DFT results

Calculations on an amorphous Ti0.50Si0.50 contact on Si (sample 7) with B in place of the Si atom at site 11 in the film (adjacent to 7 Ti and 2 Si) with r2SCAN (VASP, relaxed) yield a segregation energy from the bulk of -0.35 eV, a shift of the electron barrier of -0.017 eV and a volume added by the dopant of -7.97 Å³.
Calculations on wide model 1 of the a-Ti0.50Si0.50/Si interface with P_Si in plane 5 (site 8, 4 Si in the first shell) with HSE06 with spin–orbit coupling yield a segregation energy from the bulk of -0.3 eV and a shift of the electron barrier of -0.445 eV.